Computed values

With HSE06, we obtain for P on Si's site with added H near the interface of nitrided SiO2 on the polar faces of 4H-SiC (5.8 Å into the 4H-SiC from interface 1, the Si face, (0001), of 4H-SiC against nitrided SiO2) (remark: one site in one model; not checked against measurements) an E$_{b}$(H) at constant q = +1 (vs. free H atom, E$_{b}$ > 0 means bound) of -0.32 eV, an E$_{bind}$(H) (isolated-atom reference, exothermic positive, E$_{F}$ at midgap of 4H-SiC) of 0.13 eV and a binding energy relative to an isolated H atom with the Fermi level at the conduction band minimum of 4H-SiC (positive = bound) of 1.70 eV.

With r2SCAN, we obtain for an O atom (bonded to 2 In and 1 Zn; to 3 In and 1 Zn without the defect; 3.44 Å from the defect) at an O vacancy (charge +2; the missing O was bonded to 3 In and 1 Zn; nearest metals Zn at 2.1 Å, In at 2.5 Å, In at 2.6 Å, In at 2.8 Å and Zn at 3.1 Å) in amorphous oxide with a metal composition of In:Ga:Zn = 5:1:3 (remark: not checked against measurements; a learned potential made the glass; includes a lasting rearrangement of the glass; without the cell's charged background, about 0.2 eV higher per unit of positive charge; with the core hole its sign may differ) an O 1s XPS binding energy shift (initial-state approximation) referenced to the mean of all O sites in the defect-free film of -0.50 eV and an initial-state O 1s core-level binding energy shift relative to the same atom in the defect-free structure of -0.10 eV.

Calculations on H$_{3}$PO$_{4}$-mediated Si–O bond scission in the SiO$_{2}$ model cluster Si(OH)$_{3}$-OSi(OSiH$_{3}$)$_{3}$ in water (3 further explicit waters, etchant at 1 mol/L, an alternative to the lowest path found, associative path) with ωB97M-V/C-PCM//B3LYP-D4 (remark: this method missed its lab check) yield a largest free energy barrier at 25 °C measured from the reactants or any preceding minimum of 69.5 kJ/mol.

With HSE06, we obtain for an aluminum–hafnium defect pair (Al$_{\mathrm{Ge}}$–Hf$_{\mathrm{Ge}}$) in alpha-quartz GeO$_{2}$ (charge 0, spin 1/2, about C1 symmetry, nucleus: Ge with 4 O at 1.73 to 1.75 Å, 3.62 Å from the atom with the most spin) (remark: HSE06, which gave the structure, may spread the hole too far) a N↑ − N↓ in the atom's Voronoi cell of -0.002 electrons, an atomic s spin population ρ$_{s}$ (PAW sphere) of -0.002 electrons, a spin-up minus spin-down p occupation in the atom's PAW sphere of -0.004 electrons and a d-projected spin magnetization within the atom's PAW sphere of 0.003 electrons.